Calculated properties

amorphous Si3N4 with 4.3 NH2 and 4.3 NH per nm², imidazole adsorbed, 1.16 nm² cell, gas at 10 Pa by transition-state theory on HSE06-D3(BJ)//r²SCAN+rVV10 (remark: not checked against measurements; one patch of a glass that a learned potential made; the slab has a lower form) => log₁₀ of the equilibrium fractional surface coverage of the undissociated molecule at 250 °C, reactions excluded -3.9
bare tungsten(110), (cyclopentadienyl)tris(dimethylamido)hafnium adsorbed on a full inhibitor layer of ethanol (bound by EtOH → C2H5O* + ½ H2; 6.7 per nm²), 1.48 nm² supercell, gas pressure 10 Pa by transition-state theory on r²SCAN+rVV10 (remark: not checked against measurements; with estimated vibrations) => log₁₀ of the equilibrium fractional surface coverage of the undissociated molecule at 250 °C, reactions excluded -8.7